First-principles data

crystal & space group & case & functional & V/N [Å³ per atom] \\
\hline
Cr$_5$Na$_4$O$_{12}$ & P-3 & - & PBE+U & 10.9 \\
Ge$_2$BiSb$_3$Te$_8$ & Cm & under 4 GPa & PBEsol & 27.4 \\